{"compound": "lead zirconate titanate 50/50 (Pb₂ZrTiO₆)", "space_group": "P4mm", "system": "neutral vacancy on the Pb sublattice (site 2 of 2), 30 atoms per supercell", "method": "PBE", "average displacement of first-nearest-neighbor atoms away from the defect site [Å]": 0.066, "maximum displacement of a host atom from its unrelaxed position [Å]": 0.469}
{"compound": "LiTaO3", "space_group": "Cmcm", "system": "neutral Li vacancy, 30-atom cell", "method": "PBE", "average displacement of first-nearest-neighbor atoms away from the defect site [Å]": 0.172, "maximum displacement of a host atom from its unrelaxed position [Å]": 0.281}
{"compound": "hafnium chloronitride (HfNCl)", "space_group": "R-3m", "system": "neutral vacancy on the Cl sublattice, 24 atoms per supercell", "method": "PBE+D3(BJ)", "average displacement of first-nearest-neighbor atoms away from the defect site [Å]": 0.001, "maximum displacement of a host atom from its unrelaxed position [Å]": 0.069}
{"compound": "SnGeSi2O8", "space_group": "C2", "system": "neutral O vacancy (site 3 of 4), 24-atom cell", "method": "r2SCAN", "average displacement of first-nearest-neighbor atoms away from the defect site [Å]": -0.293, "maximum displacement of a host atom from its unrelaxed position [Å]": 0.582}
{"compound": "Sn2Si4C5Ge", "space_group": "Pm", "system": "neutral Sn vacancy (site 2 of 2), 24-atom cell", "method": "PBE", "average displacement of first-nearest-neighbor atoms away from the defect site [Å]": 0.255, "maximum displacement of a host atom from its unrelaxed position [Å]": 0.828}
{"compound": "ilmenite-type manganese metastannate", "space_group": "R-3", "system": "neutral antisite Mn on the Sn sublattice, 40 atoms per supercell", "method": "PBE", "average displacement of first-nearest-neighbor atoms away from the defect site [Å]": -0.134, "maximum displacement of a host atom from its unrelaxed position [Å]": 0.213}
{"compound": "Cu₅Ca", "space_group": "P6/mmm", "system": "neutral vacancy on the Ca sublattice, 36 atoms per supercell", "method": "PBEsol", "average displacement of first-nearest-neighbor atoms away from the defect site [Å]": -0.053, "maximum displacement of a host atom from its unrelaxed position [Å]": 0.235}
{"compound": "PtRu₂", "space_group": "R32", "system": "neutral vacancy on the Pt sublattice, 24 atoms per supercell", "method": "r2SCAN", "average displacement of first-nearest-neighbor atoms away from the defect site [Å]": -0.053, "maximum displacement of a host atom from its unrelaxed position [Å]": 0.116}